AuBiNCl [R3m] by vdW-DF-cx (remark: doubtful: it includes the strain energy of another functional's geometry) => enthalpy of formation 0.4 eV atom⁻¹